Calculated properties

DFT (PBEsol) gives HgN2 [No. 12] a cell parameter a of 3.405 Å, a b-axis length of 5.771 Å, a D_calc of 4.948 g/cm^3, a mean nearest-neighbour distance of 1.851 Å, an angle β between the conventional lattice vectors a and c of 95.01 degrees and a minimum interatomic distance of 1.101 Å.

DFT (r2SCAN) gives substitutional Os on the Fe site in FeCo4Ga3 [No. 123] (1 in every 4 substituted) a cell parameter a of 2.866 Å, a lattice constant c of 11.44 Å, a mean dopant–neighbour distance over the 8 closest atoms of 2.481 Å and a relative change in volume per atom of 1.466 %.